- W3Ti2 (space group R-3m), (0001) plane strained biaxially by +1%: r2SCAN meta-GGA frequency of the lowest Γ-point optical mode (negative values denote imaginary frequencies) 146.3 cm^-1
- SnPdPtMg (space group Pmmm): r2SCAN meta-GGA formation energy -0.65 eV per atom
- Cu2LaBaGe2 (space group P-3m1): PET-OMat-S (machine-learned potential) formation energy -0.52 eV per atom
- NaC2O2 (space group C2/m): HSE06 hybrid DFT calculated band gap 3.50 eV